formula; system; method; minimum non-bonding separation of adsorbate H from surface B [Å]; largest-magnitude change in B-H bond length on adsorption (signed) [Å]
B2H6 adsorbed on a free monolayer of h-BN; coverage 0.74 per nm², intact; r²SCAN+rVV10; 2.56; -0.004